| Formula | Symmetry | Method | Result |
|---|---|---|---|
| ZnInAsSe | R3m | phonons at Γ and the response to a field (r2SCAN+rVV10) | relative permittivity ε$_r$ (static, AMSET input) 12.4; effective polar optical phonon energy 27 meV |
| ordered CuGaTe$_{1.5}$S$_{0.5}$ | C2 | HSE06 | theoretical E$_g$ 1.48 eV |
| K$_2$AgRhCl$_6$ | P$\bar{3}$m1 | r2SCAN+rVV10 | atomic volume 26.2 A^3/atom |
| Fe$_{13}$Ga$_3$(011) | Amm2 | r2SCAN | surface energy 2.06 J/m^2 |